Computed values

formula; space group; system; method; remark; result
CoCuNi2; R-3m; (11-20) facet, 6.2 Å film; DFT-r2SCAN; -; "average nearest-neighbour interatomic distance 2.379 angstrom; slab thickness between the outermost nuclei 4.936 angstrom; shortest interatomic distance 2.325 angstrom"
vanadium pentoxide; C2/m; atomically thin sheet, 1 layer; HSE06+D3; -; cleaving energy 0.3 J/m²
BaScAuSe3; P21/m; (010) surface, 8.1 Å film; DFT-r2SCAN; -; calculated band gap Eg 2.1 eV
NbV3Mo2Al2; C2; -; DFT-r2SCAN; -; "density 6.903 g/cm3; average nearest-neighbour interatomic distance 2.514 angstrom; unit-cell parameter a 6.932 angstrom; cell length b 6.968 angstrom; unit cell dimension c 4.897 angstrom; β (conventional cell) 90.76 deg"
ordered Hf1.5Zr1.5PAs; Cm; -; DFT (LDA); doubtful: it includes the strain energy of another functional's geometry; ΔEf -1.0 eV/atom
Al3PAs2; C2; -; optPBE-vdW; -; effective mass of electrons 0.31 m_e
cesium nickel bromide; P6_3/mmc; neutral H interstitial defect (H_i), 30-atom cell; r2SCAN+rVV10; -; "cell spin magnetic moment 11 Bohr magnetons; maximum atom-resolved spin moment 1.552 Bohr magnetons"
ZrNiSi; P4/nmm; Al substituting for Ni, 1 in 8; r2SCAN+rVV10; -; substitutional energy 0.5 eV
Hf2Se6Sn; P-31m; atomically thin sheet, 1 layer; HSE12; -; VBM depth below vacuum 6.5 eV
PbCGe2Si6; Cm; -; DFT-HSE06; -; calculated band gap Eg 0.0 eV
inverse Heusler CoMn2Sb; -; (110) facet, 6.3 Å film; PBEsol+DMFT; -; "maximum dynamically screened moment of a d shell in the paramagnetic state 3.471 Bohr magnetons; maximum equal-time d-shell moment 3.631 Bohr magnetons"
MoPd2; Cmcm; (100) facet, 8.2 Å film; r2SCAN+SOC; -; work function 5.0 eV
GaIr4Y4; C2/m; neutral Y vacancy (V_Y) (7-fold site), 27-atom cell; DFT-r2SCAN; -; "mean outward NN displacement Δr around the defect 0.104 angstrom; largest displacement magnitude among host-lattice atoms 0.305 angstrom"
ordered Ba0.5Sr1.5Si3; Amm2; -; DFT-HSE06; doubtful: it includes the strain energy of another functional's geometry; E_mix (ref. Sr2Si3 and Ba2Si3, both Cmcm) -1.962 meV/atom
AlBaGeZn2; I4mm; neutral Zn vacancy (V_Zn), 25-atom cell; rev-vdW-DF2; -; electronic DOS in a window of about ±0.4 eV centered on the Fermi energy 0.357 states/eV per atom
Ga2MoTi3; P4/mmm; (110) facet, 11.3 Å film; DFT-PBEsol; -; surface energy σ 2.1 J/m²
Y5InAl4; P4/mmm; -; DFT-r2SCAN; -; "unit-cell parameter a 3.607 angstrom; unit cell dimension c 18.42 angstrom"
As2CoRh; P2_1/m; (010) facet, 3.5 Å film; PBEsol+DMFT; -; "maximum dynamically screened moment of a d shell in the paramagnetic state 0.280 Bohr magnetons; maximum equal-time d-shell moment 1.453 Bohr magnetons; quasiparticle mass enhancement 1.344"
HgPb2Sr4; R-3m; (0001) facet, 9.2 Å film; HSE12; doubtful: it includes the strain energy of another functional's geometry; surface energy σ 0.4 J/m²
BaF12Mg2Pb3; Amm2; -; SevenNet-0 (machine-learned potential); doubtful: the cell and its end members may not have kept one structure; E_mix (ref. Ba2MgF6 and Pb2MgF6, both I4/mmm) -10.85 meV/atom
half-Heusler AsIrZr; F-43m; (110) facet, 8.6 Å film; DFT-PBEsol; -; surface energy σ 1.9 J/m²
Ga3Rh2Sr2; C2/m; Ir at the Rh position (Ir_Rh), 1 in 8; SG4; doubtful: the cells may differ in a second way, such as a distortion that only some of them made, so their differences needn't come from the stated change; electronic DOS in a window of about ±0.4 eV centered on the Fermi energy 0.437 states/eV per atom
Y2Rh2Zn; C2/c; (010) surface, 5.3 Å film; WC; -; calculated band gap Eg 0.0 eV
Ti2W; P2_1/m; (010) facet, 8.9 Å film; r2SCAN+SOC; -; work function 4.4 eV
Ag2Al; Cm; neutral Al vacancy (V_Al) (site 1 of 2), 36-atom cell, Al-rich; DFT-HSE06; doubtful: it includes the strain energy of another functional's geometry; formation enthalpy 0.9 eV
Pt3S2Se3Te; P3m1; -; r2SCAN+D3(BJ); -; "unit-cell parameter a 3.715 angstrom; unit cell dimension c 15.69 angstrom"
wolframite-type magnesium molybdate; P2/c; (110) facet, 3.6 Å film; DFT-HSE06; -; VBM depth below vacuum 8.0 eV
ordered Ga0.5Al0.5P; P2_1/m; (001) facet, 6.4 Å film; GAM; doubtful: it includes the strain energy of another functional's geometry; surface energy σ 0.4 J/m²
yttrium hexaboride; Pm-3m; Ta at the Y position (Ta_Y), 1 in 4; DFT-HSE06; doubtful: it includes the strain energy of another functional's geometry; substitutional energy 4.7 eV
Ni7Pd; R-3m; -; DFT (LDA); doubtful: it includes the strain energy of another functional's geometry; ΔEf 0.1 eV/atom
Ag6CdMg5; C2/m; -; DFT-PBEsol; doubtful; electronic DOS in a window of about ±0.4 eV centered on the Fermi energy 0.263 states/eV per atom
AgAu2In2Sn; P-4m2; -; DFT-r2SCAN; doubtful; electronic DOS in a window of about ±0.4 eV centered on the Fermi energy 0.384 states/eV per atom